According to PBE, CaCd3C4O12 in P-1 (remark: doubtful: the cell and its end members may not have kept one structure) has an energy relative to the composition-weighted average of CaCO3 and CdCO3 in their Pnma forms of -1.574 meV per atom.